B2 MgAg (space group Pm-3m), +3% uniaxial strain along [110]
functional: r²SCAN
density of states within about 0.2 eV of the Fermi level: 0.264 states/eV per atom
mean Fermi velocity: 13.18 10⁵ m/s
energy relative to the unstrained cell: 3.725 meV/atom
uniaxial stress, positive in tension: 2.816 GPa